First-principles data

RhIn2 in Fm-3m, (111) surface, 10.9 Å film by DFT-PBEsol -> specific surface energy 0.94 J/m²
Ni4Pt5(001) slab in C2/m, 7.6 Å thick film by MACE-MPA-0 (machine-learned potential) -> specific surface energy 1.92 J/m²
BaAg3Sb2 in C2/m, (110) surface, 13.2 Å film by HISS (remark: doubtful: it includes the strain energy of another functional's geometry) -> specific surface energy 0.56 J/m²
SnCa4P(101) slab in P4/mmm, 16.4 Å thick film by DFT (r2SCAN) -> specific surface energy 0.53 J/m²
La3Ni2Si3 in Cmcm, (010) surface, 10.9 Å film by MACE-MPA-0 (machine-learned potential) -> specific surface energy 0.83 J/m²
Pt8Al in I4/mmm, (100) surface, 12.4 Å film by DFT (LDA) (remark: doubtful: it includes the strain energy of another functional's geometry) -> specific surface energy 2.88 J/m²
VAlO4(001) slab in C2/m, 18.1 Å thick film by DFT-PBEsol -> specific surface energy 0.56 J/m²
IrRu2O6(0001) slab in P-3m1, 8.2 Å thick film by DFT (LDA) (remark: doubtful: it includes the strain energy of another functional's geometry) -> specific surface energy 1.66 J/m²
Ag8Au(100) slab in I4/mmm, 8.6 Å thick film by EAM (force field) -> specific surface energy 1.05 J/m²
Ni4InSb in Cmcm, (110) surface, 10.9 Å film by MACE-MPA-0 (machine-learned potential) -> specific surface energy 1.37 J/m²
ZnCN2(10-10) slab in R-3m, 9.3 Å thick film by DFT (LDA) (remark: doubtful: it includes the strain energy of another functional's geometry) -> specific surface energy 1.27 J/m²
AuPd2Y2(100) slab in P4/mbm, 3.7 Å thick film by DFT-PBEsol -> specific surface energy 1.44 J/m²
Ag2HgSI2 in Cmc21, (100) surface, 13.6 Å film by PET-OMAD-S (machine-learned potential) -> specific surface energy 0.14 J/m²
Zr2TiIr2In3 in Amm2, (010) surface, 6.4 Å film by DFT-PBEsol -> specific surface energy 2.04 J/m²
InAg8Au2(001) slab in C2/m, 12.5 Å thick film by DFT (r2SCAN) -> specific surface energy 1.13 J/m²
NiZrHf2(110) slab in P4/mmm, 4.5 Å thick film by WC (remark: doubtful: it includes the strain energy of another functional's geometry) -> specific surface energy 1.89 J/m²
NiPdGe(10-10) slab in P-62m, 16.1 Å thick film by DFT-PBEsol -> specific surface energy 1.76 J/m²
stannite CuZn2InS4 in I-42m, (100) surface, 5.4 Å film by DFT (LDA) (remark: doubtful: it includes the strain energy of another functional's geometry) -> specific surface energy 1.51 J/m²
Ga2FeY8(110) slab in C2/m, 9.5 Å thick film by hybrid DFT (HSE06) (remark: doubtful: it includes the strain energy of another functional's geometry) -> specific surface energy 1.04 J/m²
Cd4HgSe5 in I-4m2, (100) surface, 4.3 Å film by DFT (LDA) (remark: doubtful: it includes the strain energy of another functional's geometry) -> specific surface energy 0.41 J/m²
Co3Fe5(100) slab in I4/mmm, 7.9 Å thick film by MEAM (force field) -> specific surface energy 2.42 J/m²
NiNbGe(001) slab in I4/mmm, 12.9 Å thick film by r2SCAN-L (remark: doubtful: it includes the strain energy of another functional's geometry) -> specific surface energy 1.86 J/m²
ordered Hg0.4Zn0.6S0.8Se0.2(010) slab in Cm, 5.9 Å thick film by DFT-PBEsol -> specific surface energy 0.39 J/m²
Ga4InN2As3(11-20) slab in R3m, 3.7 Å thick film by DFT (LDA) (remark: doubtful: it includes the strain energy of another functional's geometry) -> specific surface energy 0.28 J/m²
HfCs2Cl4Br2(001) slab in C2/m, 12.2 Å thick film by DFT (r2SCAN) -> specific surface energy 0.06 J/m²
Cu5Pt6As(001) slab in Immm, 5.9 Å thick film by DFT (r2SCAN) -> specific surface energy 2.08 J/m²
NiCaSiGe2(100) slab in I4mm, 8.4 Å thick film by hybrid DFT (HSE06) (remark: doubtful: it includes the strain energy of another functional's geometry) -> specific surface energy 0.88 J/m²
wolframite-type MoZnO4(110) slab, 10.8 Å thick film by PET-OMAD-S (machine-learned potential) -> specific surface energy 0.64 J/m²
PtB(11-20) slab in P-3m1, 6.1 Å thick film by PET-OMat-S (machine-learned potential) -> specific surface energy 1.54 J/m²
Ga2Rh2Y(100) slab in P4/nmm, 6.3 Å thick film by DFT (r2SCAN) -> specific surface energy 1.52 J/m²
SnIn2Au3(010) slab in P2_1/m, 5.8 Å thick film by MS-B86bl (remark: doubtful: it includes the strain energy of another functional's geometry) -> specific surface energy 0.54 J/m²
Co5Se8(001) slab in F-43m, 4.8 Å thick film by r2SCAN-L (remark: doubtful: it includes the strain energy of another functional's geometry) -> specific surface energy 0.37 J/m²